optB88-vdW//rev-vdW-DF2 gives WOI$_3$(ads) on W(110) (remark: the same calculation in rev-vdW-DF2 missed its lab check; some starts fell apart, so it may be short-lived) an adsorption energy (negative values indicate binding) of -5.99 eV and a ΔE$_f$ [W(s), HI(g), H$_2$O(g), H$_2$(g) reference] of -6.77 eV.